Computed values

Ga3BN4 in Cm, (10-1) surface by r2SCAN => γ_surf 1.63 J/m^2
Sr2Fe2O5 in Ima2 by r2SCAN+U => incompressibility 128 GPa
Cs2VCl6 (111) in Fm-3m by r2SCAN => valence band maximum below the vacuum level 6.01 eV
Li2Ni3AlO6 in C2 by r2SCAN+U, with HSE06's ε∞ => wavenumber of the highest vibrational mode at the Brillouin zone center with TO–LO splitting 698 cm-1